Au₆PdBa₂Si (space group R3̄m), Baᵢ× center, 30-atom supercell, elemental reference states by HSE06 (remark: doubtful: it includes the strain energy of another functional's geometry) -> defect formation energy 0.63 eV
TiSe5 (space group Cmcm), Te substituting for Se (3-fold site), 10% Te by r2SCAN+D3(BJ) -> lattice constant a 3.594 Å, lattice constant b 13.64 Å, lattice constant c 12.14 Å, mean distance from the doped site to its 3 nearest neighbours 2.705 Å, change in volume per atom 2.558 %
Zn₆TiMg (space group P4/mmm), Mg_Ti× center, 32-atom supercell, elemental reference states by r²SCAN -> defect formation energy 0.65 eV
GeBi₂Se₄ (space group R3̄m), 2D sheet, 1-layer-thick film by HSE12 -> ionization energy 6.20 eV
lithium niobite (NbLiO₂), Sn_Nb center, sublattice concentration 1/8 by MACE-MPA-0 (machine-learned potential) -> substitution energy 4.23 eV
VMoC (space group P3m1), (11-20) surface, 4.4 Å film by r2SCAN+SOC -> density of states within about 0.2 eV of the Fermi level 0.859 states/eV per atom
AlCu₃Ca₄ (space group Pmm2), V_Al× center, calculated in a cell of 32 atoms by HSE06 -> density of states within about 0.4 eV of the Fermi level 0.539 states/eV per atom
PtHf₂S₃Se₃, 2D sheet by r²SCAN -> ionization energy 5.99 eV
Nb₃ZrMg₄N₈ (space group R3̄m), V_N× center (next to 3 Mg and 3 Nb), 32-atom supercell, elemental reference states by r²SCAN -> defect formation energy 3.09 eV
W2TiMoTe8 (space group Pmm2), neutral Ti-on-Te antisite (next to 1 Mo and 2 W), 24-atom cell, from the pure elements by rVV10 -> defect formation energy 2.13 eV
VCsSe₂ (space group C2/c), (001)-oriented surface, slab thickness = 5.3 Å by PBEsol -> surface energy 0.56 J/m2
Al₂Ga₃N₂Sb₂P (space group Cm) by HSE06 (remark: doubtful: it includes the strain energy of another functional's geometry) -> energy of formation -0.24 eV/atom